{"formula": "LaBi4Fe5O15", "sg": "P1", "xc": "r2SCAN+U", "ΔEf [eV per atom]": -1.79}
{"formula": "pyrochlore Lu₂Ti₂O₇", "xc": "r²SCAN", "ΔEf [eV per atom]": -3.60}
{"formula": "Mn2Rh", "sg": "I4/mmm", "xc": "r²SCAN", "ΔEf [eV per atom]": -0.40}
{"formula": "T′-Sm2CuO4", "sg": "I4/mmm", "xc": "r²SCAN", "ΔEf [eV per atom]": -2.90}
{"formula": "CaHf₂Ir₃", "sg": "P4/mmm, #123", "xc": "OFR2", "ΔEf [eV per atom]": -0.82}
{"formula": "FeGa₂Se₄", "sg": "P4̄2m, #111", "xc": "r²SCAN", "ΔEf [eV per atom]": -0.62}
{"formula": "TbSCl", "sg": "P2₁/c, #14", "xc": "r2SCAN+rVV10", "ΔEf [eV per atom]": -2.57}
{"formula": "PbHfS₃", "sg": "Pnma, #62", "xc": "HSE06+D3", "ΔEf [eV per atom]": -1.33}
{"formula": "CaCoZr(PO₄)₃", "sg": "R3c, #161", "xc": "r2SCAN+U", "ΔEf [eV per atom]": -2.73}
{"formula": "chalcopyrite MgSnAs₂", "xc": "r²SCAN", "ΔEf [eV per atom]": -0.41}
{"formula": "InSn₂Te₃", "sg": "P3̄m1, #164", "xc": "r²SCAN", "ΔEf [eV per atom]": -0.29}
{"formula": "HgGa2Se3", "sg": "Pmma", "xc": "r²SCAN", "ΔEf [eV per atom]": -0.43}